| Crystal | Symmetry | Method | Optical absorption per unit volume of a small spherical particle in water between 400 and 700 nm [μm²/μm³] | Optical absorption per unit volume of a small spherical particle in water between 700 and 1350 nm [μm²/μm³] |
|---|---|---|---|---|
| Zr3CuS | Cmcm | r²SCAN | 18 | 5.5 |
| DyNiGa | Pnma | r²SCAN | 19 | 5.9 |